Relaxed structures from a DFT study of the reaction O-SiI3* + H2O → O-SiI2(OH)* + HI (co-reactant's ligand exchange; following O-H* + SiI4 → O-SiI3* + HI; the grafted Si is bonded to one O of the surface) on α-cristobalite SiO2(101) with 4.9 single silanols per nm²

They can include metastable forms, forms that only their symmetry keeps from distorting, and reference structures, such as a clean host or a free molecule. Many lattices were held, and may come from another functional. Learned potentials proposed many of the starting structures, and made any amorphous part.

A slab (15 H, 3 I, 64 O and 33 Si atoms), relaxed in r2SCAN+rVV10 with the first 40 atoms held:
115
Lattice="12.8567 0 0 -2.0524 12.6918 0 0 0 22.5" pbc="T T F"
H 7.08 2.814 6
H 3.353 5.987 6
H -0.375 9.16 6
H 8.755 12.333 6
H 1.73 0.184 6.474
H 10.859 3.357 6.474
H 7.132 6.53 6.474
H 3.405 9.703 6.474
O 5.86 1.102 7.332
O 2.133 4.275 7.332
O 11.262 7.448 7.332
O 7.535 10.621 7.332
Si 6.589 2.542 7.355
Si 2.862 5.715 7.355
Si -0.866 8.888 7.355
Si 8.264 12.061 7.355
Si 2.254 0.295 7.843
O 9.267 0.518 7.774
Si 11.383 3.467 7.843
O 5.539 3.691 7.774
Si 7.656 6.64 7.843
O 1.812 6.864 7.774
Si 3.929 9.813 7.843
O 10.941 10.037 7.774
O 0 2.816 7.898
O 9.129 5.989 7.898
O 5.402 9.162 7.898
O 1.675 12.335 7.898
Si 5.232 0.017 8.345
O 2.383 1.84 8.29
Si 1.505 3.19 8.345
O 11.512 5.013 8.29
Si 10.634 6.363 8.345
O 7.785 8.186 8.29
Si 6.907 9.536 8.345
O 4.058 11.358 8.29
O 7.806 2.577 8.414
O 4.078 5.75 8.414
O 0.351 8.923 8.414
O 9.481 12.096 8.414
Si 10.776 11.238 8.849
Si 9.108 1.72 8.853
O 10.409 2.676 8.864
Si 5.379 4.894 8.853
O 6.681 5.849 8.865
Si 1.651 8.065 8.852
O 2.952 9.023 8.867
O -0.772 12.188 8.868
O 5.235 0.624 9.847
O 1.527 3.838 9.819
O 10.669 7.013 9.819
O 6.936 10.18 9.82
O 1.461 7.48 10.347
O 10.542 10.662 10.339
O 8.928 1.152 10.354
O 5.193 4.327 10.357
O 0.114 2.138 11.236
O 9.215 5.332 11.209
O 5.445 8.527 11.212
Si 4.605 0.413 11.319
Si 0.863 3.574 11.26
Si 9.991 6.753 11.254
Si 6.25 9.935 11.254
O 1.713 11.713 11.323
O -0.179 4.763 11.595
O 8.959 7.948 11.587
O 5.245 11.152 11.581
O 3.617 1.644 11.666
Si 9.409 1.365 11.888
Si 5.681 4.555 11.887
Si 1.927 7.68 11.886
Si 11.028 10.844 11.871
O -0.363 10.188 12.049
O 10.882 0.754 12.13
O 7.149 3.939 12.134
O 3.404 7.089 12.139
O 9.529 2.932 12.268
O 5.8 6.125 12.252
O 2.026 9.252 12.262
O -1.668 12.402 12.267
O 5.769 0.39 12.44
Si 12.434 1.107 12.377
O 2.032 3.628 12.374
Si 8.699 4.31 12.366
O 11.145 6.77 12.387
Si 4.948 7.492 12.363
O 7.403 9.927 12.387
Si 1.161 10.604 12.354
Si -0.399 5.891 12.741
Si 8.719 9.061 12.742
O 8.353 0.593 12.83
Si 3.358 2.797 12.778
O 0.879 6.881 12.824
O 9.985 10.064 12.829
Si 5.066 12.241 12.775
O 4.632 3.792 12.853
O -0.191 1.799 13.835
O 8.927 5.025 13.815
O 5.161 8.197 13.818
O 1.319 11.24 13.848
H 0.703 1.727 14.201
O 2.961 2.172 14.223
H 9.831 4.974 14.163
O -0.751 5.174 14.16
H 6.07 8.204 14.153
O 8.376 8.325 14.154
H 4.849 10.539 14.213
O 4.939 11.5 14.205
H -0.379 4.297 14.318
H 8.7 7.423 14.273
H 3.6 1.661 14.739
Si 1.138 10.969 15.429
I 1.984 8.766 15.998
I -1.219 11.176 15.99
I 2.426 12.671 16.622

A slab (17 H, 3 I, 65 O and 33 Si atoms), relaxed in r2SCAN+rVV10 with the first 40 atoms held:
118
Lattice="12.8567 0 0 -2.0524 12.6918 0 0 0 22.5" pbc="T T F"
H 7.08 2.814 6
H 3.353 5.987 6
H -0.375 9.16 6
H 8.755 12.333 6
H 1.73 0.184 6.474
H 10.859 3.357 6.474
H 7.132 6.53 6.474
H 3.405 9.703 6.474
O 5.86 1.102 7.332
O 2.133 4.275 7.332
O 11.262 7.448 7.332
O 7.535 10.621 7.332
Si 6.589 2.542 7.355
Si 2.862 5.715 7.355
Si -0.866 8.888 7.355
Si 8.264 12.061 7.355
Si 2.254 0.295 7.843
O 9.267 0.518 7.774
Si 11.383 3.467 7.843
O 5.539 3.691 7.774
Si 7.656 6.64 7.843
O 1.812 6.864 7.774
Si 3.929 9.813 7.843
O 10.941 10.037 7.774
O 0 2.816 7.898
O 9.129 5.989 7.898
O 5.402 9.162 7.898
O 1.675 12.335 7.898
Si 5.232 0.017 8.345
O 2.383 1.84 8.29
Si 1.505 3.19 8.345
O 11.512 5.013 8.29
Si 10.634 6.363 8.345
O 7.785 8.186 8.29
Si 6.907 9.536 8.345
O 4.058 11.358 8.29
O 7.806 2.577 8.414
O 4.078 5.75 8.414
O 0.351 8.923 8.414
O 9.481 12.096 8.414
Si 9.105 1.719 8.849
Si 5.379 4.894 8.844
Si 1.652 8.066 8.85
Si 10.776 11.238 8.845
O 10.41 2.672 8.865
O 6.682 5.847 8.866
O 2.951 9.025 8.865
O -0.774 12.191 8.868
O 5.263 0.644 9.838
O 1.529 3.792 9.847
O 10.668 6.999 9.83
O 6.943 10.175 9.821
O 8.903 1.137 10.34
O 5.183 4.302 10.332
O 1.476 7.474 10.341
O 10.54 10.651 10.327
Si 4.661 0.389 11.312
O 0.152 2.116 11.342
Si 0.926 3.537 11.319
O 9.327 5.278 11.266
Si 10.054 6.722 11.297
O 5.518 8.517 11.265
Si 6.325 9.92 11.286
O 1.804 11.677 11.287
O 5.32 11.131 11.636
O 3.648 1.596 11.689
O -0.101 4.724 11.693
O 9.008 7.887 11.678
Si 5.774 4.52 11.823
Si 11.108 10.776 11.832
Si 9.452 1.309 11.853
Si 2.02 7.675 11.855
O -0.272 10.129 11.909
O 10.917 0.638 11.993
O 7.223 3.833 11.969
O 3.485 7.03 12.043
O 5.908 6.081 12.192
O 2.14 9.244 12.228
O 9.622 2.865 12.259
Si 1.228 10.568 12.31
O -1.599 12.33 12.276
O 5.828 0.397 12.43
Si 12.443 0.996 12.365
O 2.114 3.559 12.421
Si 8.743 4.223 12.35
O 11.239 6.729 12.401
Si 5.024 7.423 12.358
O 7.513 9.917 12.374
O 8.421 0.565 12.844
Si 3.482 2.785 12.768
O 4.749 3.772 12.83
Si -0.279 5.907 12.784
O 0.985 6.905 12.828
Si 8.808 9.047 12.802
O 10.117 9.996 12.827
Si 5.111 12.237 12.797
O 8.754 4.841 13.846
O 1.251 11.242 13.78
O -0.196 1.47 13.914
O 5.301 7.953 13.864
H 12.387 2.351 14.193
O -0.48 5.187 14.234
H 9.563 5.223 14.2
O 4.946 11.443 14.191
O 3.312 2.172 14.285
O 8.616 8.437 14.286
H 4.724 8.628 14.252
H 7.723 8.146 14.506
H 2.475 0.927 14.822
H 4.104 2.157 14.839
H 1.09 0.139 14.866
H 4.425 11.805 14.919
H -0.14 5.651 15.005
O 1.992 0.148 15.237
Si 0.93 11.188 15.375
I 2.307 8.983 15.824
I -1.211 10.208 16.151
I 2.543 12.595 16.736

A slab (17 H, 3 I, 65 O and 33 Si atoms), relaxed in r2SCAN+rVV10 with the first 40 atoms held:
118
Lattice="12.8567 0 0 -2.0524 12.6918 0 0 0 22.5" pbc="T T F"
H 7.08 2.814 6
H 3.353 5.987 6
H -0.375 9.16 6
H 8.755 12.333 6
H 1.73 0.184 6.474
H 10.859 3.357 6.474
H 7.132 6.53 6.474
H 3.405 9.703 6.474
O 5.86 1.102 7.332
O 2.133 4.275 7.332
O 11.262 7.448 7.332
O 7.535 10.621 7.332
Si 6.589 2.542 7.355
Si 2.862 5.715 7.355
Si -0.866 8.888 7.355
Si 8.264 12.061 7.355
Si 2.254 0.295 7.843
O 9.267 0.518 7.774
Si 11.383 3.467 7.843
O 5.539 3.691 7.774
Si 7.656 6.64 7.843
O 1.812 6.864 7.774
Si 3.929 9.813 7.843
O 10.941 10.037 7.774
O 0 2.816 7.898
O 9.129 5.989 7.898
O 5.402 9.162 7.898
O 1.675 12.335 7.898
Si 5.232 0.017 8.345
O 2.383 1.84 8.29
Si 1.505 3.19 8.345
O 11.512 5.013 8.29
Si 10.634 6.363 8.345
O 7.785 8.186 8.29
Si 6.907 9.536 8.345
O 4.058 11.358 8.29
O 7.806 2.577 8.414
O 4.078 5.75 8.414
O 0.351 8.923 8.414
O 9.481 12.096 8.414
Si 9.104 1.718 8.849
Si 5.38 4.897 8.84
Si 10.777 11.24 8.841
O 10.409 2.672 8.867
O 6.684 5.848 8.865
Si 1.65 8.065 8.856
O 2.952 9.022 8.865
O -0.773 12.191 8.869
O 5.232 0.628 9.847
O 1.563 3.785 9.847
O 10.647 6.99 9.834
O 6.964 10.187 9.815
O 8.898 1.126 10.337
O 5.181 4.32 10.328
O 10.545 10.65 10.321
O 1.461 7.496 10.358
O 5.546 8.475 11.199
Si 4.667 0.368 11.339
O 0.169 2.115 11.325
Si 0.961 3.532 11.319
O 9.379 5.257 11.334
Si 10.076 6.717 11.319
Si 6.332 9.888 11.263
O 1.843 11.634 11.346
O 5.291 11.064 11.627
O -0.062 4.729 11.661
O 9.01 7.862 11.709
Si 9.459 1.264 11.847
O 3.648 1.549 11.763
Si 5.768 4.518 11.82
Si 11.11 10.78 11.824
O 7.226 3.837 11.939
Si 2.017 7.636 11.876
O -0.273 10.123 11.912
O 10.941 0.624 11.957
O 3.501 7.019 12
O 5.913 6.073 12.234
Si 12.458 0.998 12.343
O 9.589 2.811 12.293
Si 5.033 7.423 12.323
O 2.116 9.192 12.327
O -1.581 12.331 12.276
O 5.875 0.386 12.413
O 2.123 3.526 12.445
Si 8.744 4.19 12.366
O 11.297 6.777 12.377
O 7.497 9.883 12.376
Si 1.223 10.533 12.351
O 8.472 0.457 12.833
Si 3.497 2.76 12.837
O 4.746 3.774 12.81
Si -0.28 5.877 12.786
Si 8.811 9.043 12.809
O 10.099 10.016 12.81
Si 5.122 12.185 12.78
O 1.03 6.82 12.86
O 5.277 8.033 13.81
O 1.234 11.173 13.844
O -0.214 1.487 13.897
O 8.866 4.845 13.85
H 4.99 8.935 14.007
H -0.385 2.408 14.132
O -0.556 5.146 14.213
O 4.915 11.354 14.159
O 8.654 8.478 14.314
O 3.506 2.263 14.377
H 8.322 4.429 14.533
H 7.81 8.064 14.525
H 11.421 5.29 14.579
H 2.896 1.572 14.714
H 1.039 0.491 14.828
H 4.539 11.804 14.926
H 5.192 2.361 15.106
O 1.904 0.294 15.242
Si 0.537 11.507 15.259
I 6.741 2.351 15.684
I -1.072 9.804 15.854
I 2.323 11.678 16.906

A slab (17 H, 3 I, 65 O and 33 Si atoms), relaxed in r2SCAN+rVV10 with the first 40 atoms held:
118
Lattice="12.8567 0 0 -2.0524 12.6918 0 0 0 22.5" pbc="T T F"
H 7.08 2.814 6
H 3.353 5.987 6
H -0.375 9.16 6
H 8.755 12.333 6
H 1.73 0.184 6.474
H 10.859 3.357 6.474
H 7.132 6.53 6.474
H 3.405 9.703 6.474
O 5.86 1.102 7.332
O 2.133 4.275 7.332
O 11.262 7.448 7.332
O 7.535 10.621 7.332
Si 6.589 2.542 7.355
Si 2.862 5.715 7.355
Si -0.866 8.888 7.355
Si 8.264 12.061 7.355
Si 2.254 0.295 7.843
O 9.267 0.518 7.774
Si 11.383 3.467 7.843
O 5.539 3.691 7.774
Si 7.656 6.64 7.843
O 1.812 6.864 7.774
Si 3.929 9.813 7.843
O 10.941 10.037 7.774
O 0 2.816 7.898
O 9.129 5.989 7.898
O 5.402 9.162 7.898
O 1.675 12.335 7.898
Si 5.232 0.017 8.345
O 2.383 1.84 8.29
Si 1.505 3.19 8.345
O 11.512 5.013 8.29
Si 10.634 6.363 8.345
O 7.785 8.186 8.29
Si 6.907 9.536 8.345
O 4.058 11.358 8.29
O 7.806 2.577 8.414
O 4.078 5.75 8.414
O 0.351 8.923 8.414
O 9.481 12.096 8.414
Si 9.103 1.72 8.849
Si 10.776 11.236 8.844
O 10.412 2.668 8.867
Si 5.384 4.895 8.851
O 6.682 5.853 8.864
Si 1.652 8.066 8.854
O 2.952 9.025 8.865
O -0.776 12.192 8.87
O 5.24 0.636 9.844
O 1.478 3.781 9.849
O 10.683 7.04 9.803
O 6.957 10.194 9.813
O 8.875 1.149 10.339
O 10.548 10.619 10.317
O 5.237 4.326 10.357
O 1.483 7.488 10.354
O 9.369 5.281 11.207
O 5.491 8.52 11.19
Si 4.638 0.428 11.328
Si 10.051 6.749 11.251
Si 6.288 9.929 11.25
O 1.731 11.738 11.328
Si 0.917 3.619 11.354
O 0.153 2.198 11.52
O 8.953 7.885 11.594
O 5.274 11.131 11.594
O 3.665 1.658 11.714
O -0.096 4.826 11.696
Si 9.433 1.315 11.848
Si 11.066 10.777 11.836
O 10.901 0.647 11.948
Si 5.787 4.566 11.866
Si 1.987 7.704 11.881
O -0.312 10.142 11.994
O 7.262 3.959 12.091
O 3.46 7.089 12.114
O 5.879 6.136 12.23
O 2.112 9.283 12.234
O -1.637 12.336 12.233
O 9.609 2.866 12.264
Si 5.004 7.486 12.344
Si 1.194 10.6 12.331
O 5.818 0.392 12.431
Si 12.407 0.997 12.409
O 2.17 3.717 12.369
Si 8.821 4.274 12.36
O 11.216 6.854 12.36
O 7.448 9.912 12.377
Si 8.747 9.019 12.734
O 8.409 0.552 12.835
Si 3.464 2.852 12.792
Si -0.349 5.986 12.815
O 10.038 9.995 12.808
Si 5.098 12.226 12.78
O 4.772 3.796 12.857
O 0.948 6.959 12.862
O 9.056 4.975 13.811
O 5.215 8.192 13.8
O 1.293 11.226 13.837
O 12.473 1.417 13.989
H 9.972 4.977 14.14
H 6.121 8.174 14.146
O -0.755 5.382 14.248
O 8.398 8.316 14.161
H 4.907 10.527 14.22
O 4.933 11.492 14.211
O 3.103 2.312 14.28
H 8.765 7.437 14.32
H 12.669 0.681 14.587
H -0.13 4.756 14.719
H 3.726 1.76 14.773
H 0.276 2.791 14.938
H 1.643 3.406 15.178
O 0.706 3.546 15.383
Si 1.133 10.947 15.415
I 2.013 8.77 16.001
I -1.251 11.061 15.981
I 2.346 12.678 16.635

A slab (17 H, 3 I, 65 O and 33 Si atoms), relaxed in r2SCAN+rVV10 with the first 40 atoms held:
118
Lattice="12.8567 0 0 -2.0524 12.6918 0 0 0 22.5" pbc="T T F"
H 7.08 2.814 6
H 3.353 5.987 6
H -0.375 9.16 6
H 8.755 12.333 6
H 1.73 0.184 6.474
H 10.859 3.357 6.474
H 7.132 6.53 6.474
H 3.405 9.703 6.474
O 5.86 1.102 7.332
O 2.133 4.275 7.332
O 11.262 7.448 7.332
O 7.535 10.621 7.332
Si 6.589 2.542 7.355
Si 2.862 5.715 7.355
Si -0.866 8.888 7.355
Si 8.264 12.061 7.355
Si 2.254 0.295 7.843
O 9.267 0.518 7.774
Si 11.383 3.467 7.843
O 5.539 3.691 7.774
Si 7.656 6.64 7.843
O 1.812 6.864 7.774
Si 3.929 9.813 7.843
O 10.941 10.037 7.774
O 0 2.816 7.898
O 9.129 5.989 7.898
O 5.402 9.162 7.898
O 1.675 12.335 7.898
Si 5.232 0.017 8.345
O 2.383 1.84 8.29
Si 1.505 3.19 8.345
O 11.512 5.013 8.29
Si 10.634 6.363 8.345
O 7.785 8.186 8.29
Si 6.907 9.536 8.345
O 4.058 11.358 8.29
O 7.806 2.577 8.414
O 4.078 5.75 8.414
O 0.351 8.923 8.414
O 9.481 12.096 8.414
Si 9.101 1.719 8.848
Si 5.382 4.895 8.846
O 10.409 2.669 8.866
O 6.681 5.852 8.864
Si 1.651 8.063 8.854
O 2.951 9.023 8.867
Si 10.777 11.242 8.857
O -0.767 12.186 8.867
O 1.561 3.808 9.835
O 10.674 7.012 9.819
O 6.939 10.188 9.818
O 5.243 0.604 9.854
O 8.841 1.149 10.333
O 5.212 4.315 10.343
O 1.466 7.467 10.347
O 10.554 10.713 10.368
O 0.135 2.09 11.211
O 9.252 5.302 11.207
O 5.437 8.529 11.183
Si 6.252 9.929 11.248
Si 4.63 0.407 11.332
Si 0.888 3.52 11.272
Si 10.018 6.729 11.26
O 1.74 11.708 11.384
O -0.15 4.718 11.588
O 8.98 7.916 11.608
O 5.246 11.138 11.598
O 3.65 1.647 11.66
Si 9.395 1.327 11.842
O 10.863 0.674 11.933
Si 5.717 4.564 11.861
Si 1.932 7.65 11.889
Si 11.019 10.879 11.912
O 7.175 3.932 12.125
O 3.421 7.08 12.138
O -0.367 10.23 12.085
O 9.545 2.887 12.244
O 5.841 6.136 12.205
Si 4.968 7.487 12.338
O 2.004 9.222 12.269
O 5.798 0.409 12.45
Si 12.358 1.118 12.359
O 2.031 3.552 12.426
Si 8.733 4.275 12.357
O 11.183 6.738 12.381
O 7.404 9.896 12.381
Si 1.168 10.589 12.391
O -1.711 12.418 12.398
Si -0.376 5.835 12.741
Si 8.725 9.041 12.745
O 8.384 0.559 12.838
Si 3.413 2.797 12.775
O 4.65 3.833 12.826
O 0.903 6.829 12.829
O 9.982 10.052 12.84
Si 5.077 12.232 12.788
O 12.367 1.953 13.735
O 8.968 4.975 13.811
O 5.213 8.181 13.793
O 1.345 11.166 13.911
O -0.728 5.088 14.142
H 6.128 8.171 14.113
H -0.508 4.144 14.188
H 9.875 4.929 14.151
O 8.377 8.314 14.163
H 4.916 10.535 14.239
O 4.9 11.5 14.219
O 3.221 2.153 14.263
H 8.713 7.418 14.29
H 0.026 1.694 14.553
H 3.978 1.691 14.647
H 1.839 1.786 15.393
Si 1.249 10.758 15.469
O 0.98 1.602 15.819
I 2.381 8.666 15.917
I -1.114 10.557 16.074
H 1.051 0.708 16.178
I 2.281 12.547 16.775

A slab (17 H, 3 I, 65 O and 33 Si atoms), relaxed in r2SCAN+rVV10 with the first 40 atoms held:
118
Lattice="12.8567 0 0 -2.0524 12.6918 0 0 0 22.5" pbc="T T F"
H 7.08 2.814 6
H 3.353 5.987 6
H -0.375 9.16 6
H 8.755 12.333 6
H 1.73 0.184 6.474
H 10.859 3.357 6.474
H 7.132 6.53 6.474
H 3.405 9.703 6.474
O 5.86 1.102 7.332
O 2.133 4.275 7.332
O 11.262 7.448 7.332
O 7.535 10.621 7.332
Si 6.589 2.542 7.355
Si 2.862 5.715 7.355
Si -0.866 8.888 7.355
Si 8.264 12.061 7.355
Si 2.254 0.295 7.843
O 9.267 0.518 7.774
Si 11.383 3.467 7.843
O 5.539 3.691 7.774
Si 7.656 6.64 7.843
O 1.812 6.864 7.774
Si 3.929 9.813 7.843
O 10.941 10.037 7.774
O 0 2.816 7.898
O 9.129 5.989 7.898
O 5.402 9.162 7.898
O 1.675 12.335 7.898
Si 5.232 0.017 8.345
O 2.383 1.84 8.29
Si 1.505 3.19 8.345
O 11.512 5.013 8.29
Si 10.634 6.363 8.345
O 7.785 8.186 8.29
Si 6.907 9.536 8.345
O 4.058 11.358 8.29
O 7.806 2.577 8.414
O 4.078 5.75 8.414
O 0.351 8.923 8.414
O 9.481 12.096 8.414
Si 9.101 1.718 8.847
Si 5.38 4.895 8.846
O 10.408 2.669 8.866
O 6.68 5.851 8.865
Si 1.649 8.062 8.851
O 2.951 9.022 8.868
Si 10.779 11.243 8.853
O -0.766 12.188 8.866
O 1.573 3.816 9.831
O 10.647 7.006 9.826
O 6.949 10.174 9.823
O 5.255 0.612 9.852
O 8.851 1.129 10.327
O 5.198 4.31 10.339
O 1.446 7.46 10.337
O 10.574 10.713 10.364
O 0.143 2.097 11.186
O 5.462 8.525 11.226
Si 4.655 0.395 11.33
Si 0.902 3.523 11.266
O 9.263 5.32 11.273
Si 10.029 6.747 11.295
Si 6.297 9.913 11.269
O 1.807 11.674 11.377
O -0.133 4.716 11.593
O 5.285 11.127 11.611
O 3.649 1.607 11.676
O 9.01 7.939 11.675
Si 9.43 1.32 11.826
O 10.894 0.655 11.914
Si 5.731 4.532 11.851
Si 1.958 7.614 11.864
Si 11.07 10.894 11.894
O 3.446 7.019 12.048
O 7.185 3.875 12.066
O -0.318 10.23 12.055
O 9.579 2.879 12.208
O 5.858 6.097 12.225
Si 12.387 1.116 12.334
Si 4.981 7.444 12.338
O 2.053 9.184 12.261
O 5.831 0.412 12.445
O 2.046 3.533 12.419
Si 8.729 4.245 12.368
O 11.228 6.749 12.38
O 7.446 9.894 12.397
Si 1.22 10.553 12.37
O -1.646 12.439 12.364
Si -0.349 5.832 12.75
O 8.423 0.557 12.841
Si 3.422 2.776 12.774
O 4.674 3.79 12.824
O 0.945 6.81 12.833
Si 8.79 9.085 12.807
O 10.042 10.104 12.847
Si 5.113 12.238 12.768
O 12.389 1.946 13.715
O 5.258 8.028 13.829
O 8.859 4.845 13.867
O 1.399 11.118 13.9
H 5.005 8.938 14.034
O 4.938 11.39 14.147
H -0.521 4.133 14.175
H 9.747 5.025 14.201
O -0.676 5.09 14.156
O 3.23 2.143 14.271
O 8.66 8.479 14.299
H 0.038 1.67 14.532
H 7.876 7.949 14.481
H 4.013 1.751 14.675
H 4.714 11.847 14.964
H 1.85 1.711 15.363
Si 1.297 10.674 15.444
O 0.999 1.505 15.797
I 2.429 8.584 15.897
H 1.062 0.584 16.08
I -1.05 10.484 16.068
I 2.395 12.463 16.74

A slab (17 H, 3 I, 65 O and 33 Si atoms), relaxed in r2SCAN+rVV10 with the first 40 atoms held:
118
Lattice="12.8567 0 0 -2.0524 12.6918 0 0 0 22.5" pbc="T T F"
H 7.08 2.814 6
H 3.353 5.987 6
H -0.375 9.16 6
H 8.755 12.333 6
H 1.73 0.184 6.474
H 10.859 3.357 6.474
H 7.132 6.53 6.474
H 3.405 9.703 6.474
O 5.86 1.102 7.332
O 2.133 4.275 7.332
O 11.262 7.448 7.332
O 7.535 10.621 7.332
Si 6.589 2.542 7.355
Si 2.862 5.715 7.355
Si -0.866 8.888 7.355
Si 8.264 12.061 7.355
Si 2.254 0.294 7.843
O 9.266 0.518 7.774
Si 11.383 3.467 7.843
O 5.539 3.691 7.774
Si 7.656 6.64 7.843
O 1.812 6.864 7.774
Si 3.929 9.813 7.843
O 10.942 10.037 7.774
O 0 2.816 7.898
O 9.129 5.989 7.898
O 5.402 9.162 7.898
O 1.675 12.335 7.898
Si 5.232 0.017 8.345
O 2.383 1.84 8.29
Si 1.505 3.19 8.345
O 11.512 5.013 8.29
Si 10.634 6.363 8.345
O 7.785 8.186 8.29
Si 6.907 9.536 8.345
O 4.058 11.358 8.29
O 7.806 2.577 8.414
O 4.078 5.75 8.414
O 0.351 8.923 8.414
O 9.48 12.096 8.414
Si 9.1 1.717 8.848
Si 5.383 4.895 8.849
O 10.41 2.666 8.868
O 6.682 5.853 8.865
Si 1.652 8.066 8.852
O 2.953 9.025 8.867
Si 10.776 11.238 8.852
O -0.773 12.191 8.868
O 5.248 0.633 9.844
O 1.507 3.788 9.847
O 10.683 7.02 9.816
O 6.957 10.193 9.813
O 8.833 1.135 10.325
O 10.561 10.653 10.342
O 5.225 4.323 10.353
O 1.482 7.484 10.351
O 9.334 5.275 11.214
O 5.498 8.507 11.181
Si 6.288 9.92 11.247
Si 4.649 0.411 11.325
Si 0.91 3.572 11.33
Si 10.046 6.728 11.264
O 1.747 11.72 11.323
O 0.173 2.142 11.435
O 8.972 7.882 11.617
O 5.262 11.113 11.594
O 3.669 1.64 11.706
O -0.106 4.777 11.677
Si 9.423 1.288 11.823
O 10.884 0.61 11.861
Si 5.775 4.558 11.86
Si 1.983 7.692 11.877
Si 11.057 10.824 11.873
O -0.321 10.182 12.035
O 7.239 3.93 12.089
O 3.461 7.086 12.112
O 9.596 2.844 12.228
O 5.876 6.124 12.231
O 2.088 9.266 12.246
Si 8.8 4.24 12.349
Si 5.007 7.48 12.339
Si 1.199 10.603 12.345
O -1.665 12.371 12.306
O 5.82 0.383 12.437
Si 12.349 1.029 12.41
O 2.131 3.661 12.397
O 11.207 6.786 12.387
O 7.446 9.905 12.375
Si 8.751 9.027 12.744
O 8.411 0.531 12.83
Si 3.46 2.831 12.776
O 4.744 3.799 12.848
Si -0.336 5.934 12.795
O 0.95 6.917 12.845
O 10.036 10.003 12.824
Si 5.1 12.21 12.781
O 9.029 4.914 13.815
O 5.221 8.187 13.794
O 1.355 11.236 13.843
O 12.175 1.538 13.92
H 6.131 8.182 14.13
H 9.936 4.876 14.155
O -0.691 5.301 14.241
O 8.384 8.329 14.172
H 4.911 10.508 14.216
O 4.935 11.473 14.211
O 3.133 2.27 14.276
H 8.768 7.462 14.348
H -0.073 2.133 14.397
H -0.071 4.666 14.65
H 3.763 1.704 14.747
H 1.768 2.97 15.069
O 0.871 3.276 15.339
Si 1.189 10.979 15.425
I 2.08 8.798 16.014
I -1.159 11.18 16.009
H 0.788 3.081 16.278
I 4.53 0.011 16.606

A slab (16 H, 2 I, 65 O and 33 Si atoms), relaxed in r2SCAN+rVV10 with the first 40 atoms held:
116
Lattice="12.8567 0 0 -2.0524 12.6918 0 0 0 22.5" pbc="T T F"
H 7.08 2.814 6
H 3.353 5.987 6
H -0.375 9.16 6
H 8.755 12.333 6
H 1.73 0.184 6.474
H 10.859 3.357 6.474
H 7.132 6.53 6.474
H 3.405 9.703 6.474
O 5.86 1.102 7.332
O 2.133 4.275 7.332
O 11.262 7.448 7.332
O 7.535 10.621 7.332
Si 6.589 2.542 7.355
Si 2.862 5.715 7.355
Si -0.866 8.888 7.355
Si 8.264 12.061 7.355
Si 2.254 0.295 7.843
O 9.267 0.518 7.774
Si 11.383 3.467 7.843
O 5.539 3.691 7.774
Si 7.656 6.64 7.843
O 1.812 6.864 7.774
Si 3.929 9.813 7.843
O 10.941 10.037 7.774
O 0 2.816 7.898
O 9.129 5.989 7.898
O 5.402 9.162 7.898
O 1.675 12.335 7.898
Si 5.232 0.017 8.345
O 2.383 1.84 8.29
Si 1.505 3.19 8.345
O 11.512 5.013 8.29
Si 10.634 6.363 8.345
O 7.785 8.186 8.29
Si 6.907 9.536 8.345
O 4.058 11.358 8.29
O 7.806 2.577 8.414
O 4.078 5.75 8.414
O 0.351 8.923 8.414
O 9.481 12.096 8.414
Si 10.774 11.238 8.849
Si 9.107 1.72 8.85
O 10.409 2.675 8.865
Si 5.38 4.893 8.852
O 6.681 5.85 8.864
Si 1.651 8.064 8.855
O 2.953 9.023 8.867
O -0.771 12.184 8.869
O 5.243 0.636 9.839
O 1.543 3.815 9.831
O 10.681 7.012 9.818
O 6.922 10.186 9.823
O 8.918 1.144 10.348
O 5.203 4.316 10.35
O 10.504 10.665 10.334
O 1.47 7.483 10.353
O 9.265 5.294 11.2
O 5.504 8.487 11.221
Si 4.615 0.397 11.304
O 0.16 2.097 11.255
Si 0.908 3.535 11.285
Si 10.025 6.723 11.257
Si 6.287 9.903 11.275
O 1.78 11.667 11.299
O -0.14 4.719 11.625
O 8.98 7.901 11.608
O 3.608 1.598 11.676
O 5.26 11.086 11.673
Si 11.051 10.806 11.848
Si 9.444 1.339 11.868
Si 5.712 4.521 11.875
Si 1.955 7.663 11.891
O -0.334 10.146 11.916
O 10.913 0.707 12.065
O 7.187 3.907 12.097
O 3.439 7.073 12.117
O 9.569 2.898 12.271
O 5.83 6.085 12.261
O 2.047 9.228 12.295
Si 1.164 10.573 12.318
O -1.64 12.353 12.289
O 5.804 0.414 12.404
Si 12.457 1.057 12.374
O 2.068 3.583 12.409
Si 8.734 4.277 12.353
O 11.188 6.74 12.381
Si 4.984 7.455 12.367
O 7.463 9.913 12.384
O 8.402 0.559 12.827
Si 3.399 2.75 12.807
O 4.678 3.742 12.837
Si -0.36 5.863 12.753
O 0.921 6.848 12.832
Si 8.763 9.026 12.754
O 10.05 10.005 12.836
Si 5.08 12.26 12.77
O -0.227 1.744 13.839
O 8.949 4.992 13.804
O 5.195 8.157 13.823
O 1.18 11.227 13.792
H 9.848 4.936 14.162
O -0.729 5.168 14.179
H 6.098 8.127 14.173
O 8.401 8.306 14.168
H 0.583 1.534 14.324
O 3.092 2.125 14.264
H 8.732 7.41 14.303
O 4.821 11.641 14.261
H -0.32 4.316 14.373
H 4.913 10.687 14.385
H 3.748 1.567 14.715
H 3.435 12.473 15.207
Si 1.484 11.473 15.351
O 4.589 0.015 15.521
I 2.387 9.425 16.302
I -0.582 12.142 16.432
